DFT results

When Na3Ge3TaSi2O14 (P321) (gap: HSE06) is calculated with the Bethe-Salpeter equation (on r2SCAN's bands), the binding energy of the lowest singlet exciton by the Bethe-Salpeter equation is 0.897 eV, the separation of the lowest singlet from the first that isn't dark is 0.000 meV and the height of the lowest singlet exciton above the lowest triplet is 135.4 meV.
When MoSiN3H (R3m) (scheme: MBD-FI, parts: layers) is calculated with HSE06 without dispersion (on r2SCAN+D4's structures), the exfoliation energy in HSE06 without a dispersion term is 13.5 meV/Å².
We ran DFT-r2SCAN on the ScWCN (10-14) surface (P63mc) and found that its surface energy is 2.95 J/m².
When HgScAlSiO6 (C2) is calculated with DFT-r2SCAN, the computed band gap is 2.59 eV.
When BiSc3O6 (Ia-3) is calculated with DFT-HSE06, the formation energy is -2.98 eV per atom.
When He_i in Sc2NbGaC2 (P63/mmc) is calculated with DFT-r2SCAN, the binding energy of one added He atom is -1.04 eV, the volume that one added He atom takes up is 5.8 Å³ and the change of the cell's net moment with one He atom added is 0.00 μB.
When Ti2Co5Al (I41/amd) is calculated with DFT-r2SCAN, the formation energy is -0.36 eV per atom.
We ran r2SCAN+U on the CuNi4O5 (201) surface (C2/m) and found that its ionization energy is 4.93 eV.